G0W0@r2SCAN, before the exciton predicts that SrHgSb2O7 [No. 74] has a theoretical G₀W₀ quasiparticle gap (excitonic effects neglected) of 2.40 eV.